Calculated properties

With rVV10, we obtain for Sr2InBi5 (I4/mmm) (initial structure: Fmmm) a density of states within about 0.2 eV of the Fermi energy of 0.588 states/eV per atom and an energy relative to the I4/mmm phase of 0.00 meV/atom.
With rev-vdW-DF2, we obtain for AsSb2Te4 (R-3m) a density of states within about 0.2 eV of the Fermi energy of 0.531 states/eV per atom.
With HSE, we obtain for Gd2BiO2 (I4/mmm) a density of states within about 0.2 eV of the Fermi energy of 0.106 states/eV per atom, a spin polarization near E_F of -1.57 % and a largest local magnetic moment (spin contribution) of 6.932 Bohr magnetons.
With rSCAN, we obtain for Zr2C (P-3m1) a density of states within about 0.2 eV of the Fermi energy of 0.615 states/eV per atom and a ⟨v_F⟩ of 3.220 10⁵ m/s.
With HSE, we obtain for Lu3NiGa2In3 (P-62m) a density of states within about 0.2 eV of the Fermi energy of 0.198 states/eV per atom.
Calculations on ZrTaNi2Ge4 (P4mm) with rSCAN yield a density of states within about 0.2 eV of the Fermi energy of 0.745 states/eV per atom.
Calculations on NdGa2Sb (P4/mmm) with GGA-PBEsol yield a density of states within about 0.2 eV of the Fermi energy of 1.587 states/eV per atom, a spin polarization near E_F of 69.64 % and a largest local magnetic moment (spin contribution) of 3.026 Bohr magnetons.
With r²SCAN, we obtain for Co2NiAl (P4/mmm) a density of states within about 0.2 eV of the Fermi energy of 0.669 states/eV per atom, a ⟨v_F⟩ of 2.490 10⁵ m/s, a spin polarization near E_F of -69.46 % and a largest local magnetic moment (spin contribution) of 1.599 Bohr magnetons.
Calculations on BaAg2Pd (Cmcm) ((100) biaxial strain, ε = -0.8%) with GGA-PBEsol yield a density of states within about 0.2 eV of the Fermi energy of 0.380 states/eV per atom, a strain energy E_s of 0.657 meV/atom and an average in-plane normal stress (+ tensile, − compressive) of -0.409 GPa.
Calculations on TiNiCo2 (P4/mmm) (external pressure of 7.5 GPa) with WC yield a density of states within about 0.2 eV of the Fermi energy of 1.076 states/eV per atom, a ⟨v_F⟩ of 2.306 10⁵ m/s, a spin polarization near E_F of -19.67 % and a largest local magnetic moment (spin contribution) of 0.688 Bohr magnetons.
Calculations on VRh (Cmmm) ((001) biaxial strain, ε = -1%) with r²SCAN yield a density of states within about 0.2 eV of the Fermi energy of 0.559 states/eV per atom, a ⟨v_F⟩ of 3.139 10⁵ m/s, a strain energy E_s of 4.284 meV/atom and an average in-plane normal stress (+ tensile, − compressive) of -5.054 GPa.
With GGA-PBEsol, we obtain for PtRhCo8 (P4/m) a density of states within about 0.2 eV of the Fermi energy of 1.188 states/eV per atom, a spin polarization near E_F of -61.67 % and a largest local magnetic moment (spin contribution) of 1.693 Bohr magnetons.
Calculations on Ca2MgGeN (P4/mmm) with SOGGA yield a density of states within about 0.2 eV of the Fermi energy of 0.481 states/eV per atom, an isotropic shear modulus μ (Hill approximation) of 48.06 GPa, an E_Hill of 116.2 GPa, a C11 of 123.2 GPa, a C12 of 17.19 GPa and a C13 of 46.91 GPa.
Calculations on LiMgIr4Sn4 (Pmm2) with r²SCAN yield a density of states within about 0.2 eV of the Fermi energy of 0.395 states/eV per atom.
Calculations on FeCo2Zn (Fm-3m) with BEEF-vdW yield a density of states within about 0.2 eV of the Fermi energy of 0.813 states/eV per atom, a ⟨v_F⟩ of 2.608 10⁵ m/s, a spin polarization near E_F of -52.86 %, an isotropic shear modulus μ (Hill approximation) of 66.69 GPa, an E_Hill of 176.1 GPa and a C11 of 193.8 GPa.
Calculations on Co3Pt2Fe3 (R-3m) with r²SCAN yield a density of states within about 0.2 eV of the Fermi energy of 0.647 states/eV per atom, a spin polarization near E_F of -59.03 % and a largest local magnetic moment (spin contribution) of 3.169 Bohr magnetons.
With LDA (VWN), we obtain for WPdNi6 (P4/mmm) a density of states within about 0.2 eV of the Fermi energy of 0.839 states/eV per atom.
With r²SCAN+D3(BJ)-ATM, we obtain for Sc3Ru2Ga (P4/mmm) ((001) biaxial strain, ε = -2%) a density of states within about 0.2 eV of the Fermi energy of 0.445 states/eV per atom, a strain energy E_s of 9.383 meV/atom and an average in-plane normal stress (+ tensile, − compressive) of -4.631 GPa.
With rMS-RPBEl, we obtain for Li3Dy (Fm-3m) (on the lattice of Mg3Dy) a density of states within about 0.2 eV of the Fermi energy of 2.471 states/eV per atom, a ⟨v_F⟩ of 1.705 10⁵ m/s, a spin polarization near E_F of -60.70 % and a largest local magnetic moment (spin contribution) of 4.375 Bohr magnetons.
Calculations on TiVN2 (C2/m) (+1.5% uniaxial strain along [001], other dimensions held) with WC yield a density of states within about 0.2 eV of the Fermi energy of 0.372 states/eV per atom, a strain energy E_s of 3.118 meV/atom and an applied uniaxial stress (σ > 0 for tension) of 7.325 GPa.
Calculations on MgRh4Ga3 (Cmmm) with vdW-DF2 yield a density of states within about 0.2 eV of the Fermi energy of 0.180 states/eV per atom.
Calculations on Zr6MnSn2 (P-62m) (external pressure of 2 GPa) with r²SCAN yield a density of states within about 0.2 eV of the Fermi energy of 1.026 states/eV per atom.
With GGA-PBEsol, we obtain for V6RhGa (Pm-3) ((110) biaxial strain, ε = -2.25%) a density of states within about 0.2 eV of the Fermi energy of 1.081 states/eV per atom, a strain energy E_s of 15.45 meV/atom and an average in-plane normal stress (+ tensile, − compressive) of -8.495 GPa.
Calculations on Sc4Ir2Mg (R-3m) with N12 yield a density of states within about 0.2 eV of the Fermi energy of 0.892 states/eV per atom.
With GGA-PBEsol, we obtain for Sc2GeSe (P3m1) (same cell size and shape as Sc2GeTe) a density of states within about 0.2 eV of the Fermi energy of 0.581 states/eV per atom.
Calculations on NiNb (Pm-3m) with GGA-PBEsol yield a density of states within about 0.2 eV of the Fermi energy of 1.425 states/eV per atom and a ⟨v_F⟩ of 3.441 10⁵ m/s.
With rev-vdW-DF2, we obtain for Ta2SnS2Se4 (P3m1) a density of states within about 0.2 eV of the Fermi energy of 0.561 states/eV per atom.
With GGA-PBEsol, we obtain for Fe2Pt2PdNi2 (C2/m) (-0.5% uniaxial strain along [001]) a density of states within about 0.2 eV of the Fermi energy of 0.912 states/eV per atom, a spin polarization near E_F of -49.39 %, a largest local magnetic moment (spin contribution) of 2.848 Bohr magnetons, a strain energy E_s of 0.202 meV/atom and an applied uniaxial stress (σ > 0 for tension) of -0.929 GPa.
Calculations on HfZr3Pb2As2 (P3m1) (same cell size and shape as HfZr3Sb2As2) with GGA-PBEsol yield a density of states within about 0.2 eV of the Fermi energy of 0.753 states/eV per atom, an isotropic shear modulus μ (Hill approximation) of 35.90 GPa, an E_Hill of 98.09 GPa, a C11 of 131.9 GPa, a C12 of 110.0 GPa and a C13 of 115.6 GPa.
Calculations on Fe2PdB2 (P4/mbm) with LDA yield a density of states within about 0.2 eV of the Fermi energy of 0.785 states/eV per atom, a spin polarization near E_F of -25.41 %, an isotropic shear modulus μ (Hill approximation) of 79.20 GPa, an E_Hill of 216.6 GPa, a C11 of 372.0 GPa and a C12 of 251.9 GPa.
Calculations on ScFe2Ga4 (I4/mmm) with GGA-PBEsol yield a density of states within about 0.2 eV of the Fermi energy of 0.611 states/eV per atom, a spin polarization near E_F of -10.17 %, an isotropic shear modulus μ (Hill approximation) of 65.18 GPa, an E_Hill of 166.9 GPa, a C11 of 218.2 GPa and a C12 of 103.2 GPa.
With WC, we obtain for americium(IV) oxide (I41/amd) (remark: doubtful) a density of states within about 0.2 eV of the Fermi energy of 0.773 states/eV per atom and a spin polarization near E_F of 100 %.